Computed values

CaPbS2 (R-3m), copper-on-calcium substitution (Cu_Ca), 1 of 7 replaced; PW91; calculated largest gap near EF 1.611 eV; calculated ε(lowest unoccupied) − ε(highest occupied) 0.000 eV
Rb2MoO4 (P-1); HSE06@PBE; calculated largest gap near EF 6.242 eV; calculated ε(lowest unoccupied) − ε(highest occupied) 6.242 eV
ScGaAl2N4 (Pm), +3% biaxial strain in the (010) plane ({11-20} of the parent hexagonal lattice); DFT-HSE06; calculated largest gap near EF 4.037 eV; calculated ε(lowest unoccupied) − ε(highest occupied) 4.037 eV
Cd2AsP3 (C2), neutral Cu interstitial, 24-atom cell; DFT-PBE; calculated largest gap near EF 0.344 eV; calculated ε(lowest unoccupied) − ε(highest occupied) 0.000 eV